| compound | symmetry | case | theory | remark | result |
|---|---|---|---|---|---|
| D022 TaNi3 (100) | I4/mmm | 5.4 Å thick | vdW-DF2 | - | density of electronic states g(E) within roughly 0.2 eV on either side of the Fermi level 1.099 states/eV per atom |
| HfNiGe2 | Pmn21 | (100) surface, 3.9 Å film | LDA | - | density of electronic states g(E) within roughly 0.2 eV on either side of the Fermi level 0.484 states/eV per atom |
| VO (001) | P4/nmm | 8.9 Å thick | mBEEF | - | density of electronic states g(E) within roughly 0.2 eV on either side of the Fermi level 0.408 states/eV per atom; spin polarisation near the Fermi level 30.12 %; maximum atom-resolved spin moment 1.575 μB |
| Ta2W (0001) | P-3m1 | 8.5 Å thick | optB88-vdW | - | density of electronic states g(E) within roughly 0.2 eV on either side of the Fermi level 1.001 states/eV per atom |
| Pd2NiAu | R-3m | - | PBEsol+SOC | - | density of electronic states g(E) within roughly 0.2 eV on either side of the Fermi level 1.278 states/eV per atom; maximum atom-resolved spin moment 0.858 μB; largest magnitude of the atomic orbital moment μ_L 0.094 μB |
| La2AgSn2 | P4/mbm | - | r2SCAN | - | density of electronic states g(E) within roughly 0.2 eV on either side of the Fermi level 0.585 states/eV per atom |
| CrB-type VB (100) | Cmcm | 6.0 Å thick | r2SCAN | - | density of electronic states g(E) within roughly 0.2 eV on either side of the Fermi level 0.770 states/eV per atom |
| PtTe5 (100) | P2/m | 15.3 Å thick | vdW-DF3-opt2 | doubtful | density of electronic states g(E) within roughly 0.2 eV on either side of the Fermi level 0.515 states/eV per atom |
| Ta4Mo | R-3m | (0001) surface, 9.4 Å film | PBEsol | - | density of electronic states g(E) within roughly 0.2 eV on either side of the Fermi level 1.255 states/eV per atom |
| PdNi3GeSi | P3m1 | (11-20) surface, 7.9 Å film | vdW-DF-cx | - | density of electronic states g(E) within roughly 0.2 eV on either side of the Fermi level 0.624 states/eV per atom |
| Sc5HfZn6 | - | (010) surface slab, t_film ≈ 14 Å, surface ∥ parent {110}_cubic, outermost Sc → Lu | r2SCAN | - | density of electronic states g(E) within roughly 0.2 eV on either side of the Fermi level 0.933 states/eV per atom |
| ZrVSe4 | P2/m | freestanding sheet, 1 layer thick | HISS | - | density of electronic states g(E) within roughly 0.2 eV on either side of the Fermi level 0.235 states/eV per atom; spin polarisation near the Fermi level 45.34 %; maximum atom-resolved spin moment 1.870 μB |
| Pt2Ni3B2 | C2/m | - | PBEsol | - | density of electronic states g(E) within roughly 0.2 eV on either side of the Fermi level 0.494 states/eV per atom; G_VRH 76.27 GPa; E_VRH 208.7 GPa; Poisson's ratio ν_H in the Hill approximation 0.368; longitudinal acoustic velocity (polycrystalline average) 5.207 km/s; transverse wave speed c_T in a polycrystalline solid 2.377 km/s |
| Ti2MoAl3 (100) | Cmmm | 6.1 Å thick | r2SCAN | - | density of electronic states g(E) within roughly 0.2 eV on either side of the Fermi level 0.664 states/eV per atom |
| Zr3Co2PtAl3 | P-62m | (10-10) surface, 12.0 Å film | HSE06 | - | density of electronic states g(E) within roughly 0.2 eV on either side of the Fermi level 0.529 states/eV per atom |
| Ta3MnRu2 | P4/mmm | - | r2SCAN+rVV10 | - | density of electronic states g(E) within roughly 0.2 eV on either side of the Fermi level 0.795 states/eV per atom |
| RuCo2PtAl4 | - | (11-20) surface slab, t_film ≈ 8 Å, surface ∥ parent {110}_cubic, outermost Al → Ga | r2SCAN | doubtful | density of electronic states g(E) within roughly 0.2 eV on either side of the Fermi level 0.514 states/eV per atom |
| BaSr4Ca (101) | P4/mmm | 13.3 Å thick | r2SCAN+SOC | - | density of electronic states g(E) within roughly 0.2 eV on either side of the Fermi level 1.464 states/eV per atom |
| Ru4RhAl5 (110) | P4/m | 9.4 Å thick | PBEsol | - | density of electronic states g(E) within roughly 0.2 eV on either side of the Fermi level 0.861 states/eV per atom |
| B2 VRu | Pm-3m | (110) surface, 6.3 Å film | r2SCAN+SOC | - | density of electronic states g(E) within roughly 0.2 eV on either side of the Fermi level 0.853 states/eV per atom |
| Mn3P | - | (001) surface slab, film thickness ~9 Å | r2SCAN | not the ground state | density of electronic states g(E) within roughly 0.2 eV on either side of the Fermi level 0.697 states/eV per atom; spin polarisation near the Fermi level -10.55 %; maximum atom-resolved spin moment 3.974 μB |
| MgTiZn2 | - | (110) surface slab, about 9 Å thick, with aluminum in place of the outermost magnesium | r2SCAN | - | density of electronic states g(E) within roughly 0.2 eV on either side of the Fermi level 0.563 states/eV per atom |
| Zr2Sn (100) | Pnma | 5.9 Å thick | PBEsol | - | density of electronic states g(E) within roughly 0.2 eV on either side of the Fermi level 1.229 states/eV per atom |
| TaNiAl2 | - | (110) film, about 8 Å thick (on the ordered crystal's own axes), with Ge for the outermost Al | PBEsol | doubtful | density of electronic states g(E) within roughly 0.2 eV on either side of the Fermi level 0.378 states/eV per atom |